Simulation summary

r2SCAN+rVV10 gives a surface Hf atom (bonded to 5 O, and to N of the adsorbate; 0.8 Å below the adsorbate-free surface's top heavy atom) beside intact adsorbed N2H4 on clean (001)-oriented monoclinic HfO2 surface (surface concentration Γ = 0.95 nm⁻²) (remark: the surface is metastable, as it has a lower form) a min. Hf-O bond distance of 1.97 angstrom, a distance from Hf to its farthest bonded O neighbor of 2.42 angstrom and a bond length between surface Hf and adsorbate N of 2.34 angstrom.

r2SCAN+rVV10 gives a Hf atom (bonded to 4 O, and to O of the surface) of intact adsorbed Hf(OMe)4 on amorphous Si2N2O with 1.7 NH2, 3.4 OH and 3.4 NH per nm² (coverage 0.85 per nm²) (remark: one small patch, and a learned potential made the glass; the surface is metastable, as it has a lower form) a min. Hf-O bond distance of 1.91 angstrom, a distance from Hf to its farthest bonded O neighbor of 2.05 angstrom, an interatomic distance of the Hf-O bond (adsorbate to substrate) of 2.24 angstrom and a height above the topmost non-hydrogen atom of the adsorbate-free surface of 0.9 angstrom.